Simulation summary

| Formula | Space group | Case | Method | Remark | Result |
|---|---|---|---|---|---|
| H_i point defect near the interface of a-ZrO₂ on a-SiO₂ | - | depth of 4.6 Å in amorphous ZrO₂ from interface 1, 1 O neighbor(s) in charge state +1, 3 Zr neighbor(s) in charge state -1 | DFT-HSE06 | one site in one model; a metastable level; the H stays a proton, with its electrons on the stack's own atoms; its depth differs with its charge; this method missed its lab check | thermodynamic transition level ε(0/-1) relative to the valence band maximum of amorphous ZrO₂ 2.62 eV; CTL (0/-1) depth below the a-ZrO₂ CBM 2.45 eV; thermodynamic transition level ε(0/-1) relative to the valence band maximum of amorphous SiO₂ 3.32 eV; CTL (0/-1) depth below the a-SiO₂ CBM 4.16 eV |
| CoCp(CO)2 adsorbed on fluorinated wurtzite ZnO(10-10), with 11.9 F per nm² | - | adsorbed without dissociation, 0.75/nm² | r2SCAN+rVV10 | the surface is metastable, as it has a lower form; a bond of the surface opens | shortest adsorbate–surface Co–Zn distance 2.43 Å; largest adsorption-induced change in Co-C bond length -0.031 Å; largest Δd(C-C) on adsorption 0.024 Å |
| gallium arsenide | F-43m | arsenic on the gallium sublattice at the Ga core of a vacancy-type Frank partial, partial with b = 1/3⟨111⟩ bounding a (111) stacking fault, ξ ∥ ⟨110⟩, lowest-energy core of those found, 1 defect per 16.0 Å of line length | DFT-r2SCAN | - | As nearest-neighbour distance at the dislocation core (q = 0) 2.46 Å; Löwdin charge on As at the dislocation core in charge state 0 0.13 e; separation between the most favourable binding site and the centre of the dislocation core in charge state 0 1.2 Å; excess Voronoi volume of its most stable site in the clean dislocation core, for charge state 0 9.4 % |
| gaseous GaFCl2⁺ | - | doublet, cation of: dichlorofluorogallium | ωB97X-D3(BJ) | - | ω_harm (mode 1 of 6, numbered by increasing wavenumber) 112 cm^-1; ω_harm (mode 2 of 6, numbered by increasing wavenumber) 139 cm^-1; ω_harm (mode 3 of 6, numbered by increasing wavenumber) 181 cm^-1; ω_harm (mode 4 of 6, numbered by increasing wavenumber) 315 cm^-1; ω_harm (mode 5 of 6, numbered by increasing wavenumber) 432 cm^-1; ω_harm (mode 6 of 6, numbered by increasing wavenumber) 814 cm^-1 |
| wurtzite-structure GaN with 16.7% of its cation sites occupied by Dy | - | zero stress, single Ga₄₀Dy₈N₄₈ SQS, homogeneous polarization switching via the nonpolar h-BN-like phase | DFT-PBEsol | the same calculation in r2SCAN+rVV10 missed its lab check; real films switch at far lower fields | Ec,int from the path's maximum slope, forward direction 29.3 MV/cm; intrinsic coercive field for backward switching, from the steepest slope of the energy path 29.1 MV/cm |
| C₉₆H₅₄ model of a-C:H at 36 at% H | - | one CH4 molecule, at one cell's bottleneck, in a ring of 28 C atoms, centred 1.35 Å from the nearest atom of the undisturbed glass, closest contact H to H 1.75 Å, at the transition state | r2SCAN+rVV10 | the glass is a bond-switching model | 13th highest guest harmonic frequency in the frozen-host approximation 360 cm^-1; 14th highest guest harmonic frequency in the frozen-host approximation 270 cm^-1 |
| H_1 on Ag(111) | - | - | transition-state theory on PBEsol with r2SCAN+rVV10's prefactor | the same calculation in r2SCAN+rVV10 missed its lab check on barriers | Γ_hop per path in the easiest direction at 25 °C 1e+11 s⁻¹; Γ_hop per path in the easiest direction at 100 °C 2.7e+11 s⁻¹ |
| the gas-phase reaction SiCl3(NHiPr) → SiHCl3 + HN=CMe2 | - | - | CCSD(T)//PBE0-D3(BJ) | not checked against measurements | ΔH_298K for the reaction 155.1 kJ/mol |
| Sn(NMe2)4 adsorbed on TiN(111), with a full layer of O in the places of the next N | - | adsorbed without dissociation, 1.08/nm² | rev-vdW-DF2 | an idealized termination; a bond of the surface opens | shortest adsorbate–surface N–Ti distance 2.29 Å |
| LaPdGa6 | P4/mmm | r2SCAN structure | r2SCAN + spin-orbit coupling | - | mean Fermi velocity vF 7.92 ×10⁵ m/s |
| uncovered (111) face of iridium | - | Cl atom (in Cl5W; bonded to W) of reacted WCl6 (split into Cl5W (on Ir) and Cl (on Ir)), coverage 0.98 × 10¹⁴ cm⁻² | RPBE ΔSCF on r2SCAN+rVV10 geometries | not checked against measurements; other products may be lower; a charge-transfer final state, so the main line may lie higher | Cl 2p3/2 core-level shift (CLS) from Cl bound to W in gas-phase WCl₆ after conversion to the vacuum scale by adding the adsorbate-free surface's work function -2.45 eV |
| breaking of the Si-Sn bond in a cluster model of SiGeSn, SiH₃-SnH₃, on reaction with HF₂⁻ in the aqueous phase | - | 3 additional explicit H₂O, etchant at 1 mol L⁻¹, associative reaction path | ωB97M-V/SMD//B3LYP-D4 | this method missed its lab check; in ωB97M-V/SMD it lies below a neighboring minimum, so is no barrier from that side | Gibbs free energy of TS3 (Si–F bond formation with H transfer) relative to the separated reactants at 25 °C 38.0 kJ/mol |